r2SCAN+rVV10 run on Cl-terminated Si₀.₅Ge₀.₅(100)-(2×1) (one Cl per dimer atom), surface Cl atom (bonded to Mo of the adsorbate; 0.8 Å below the adsorbate-free surface's top heavy atom) beside reacted MoO2Cl2 (turned into Cl3MoO2 (with Cl from the slab, on Si)), areal coverage of 0.82 per square nanometer (remark: one random arrangement of the alloy; other products may be lower) finished: substrate–adsorbate bond distance d(Cl–Mo) = 2.36 angstrom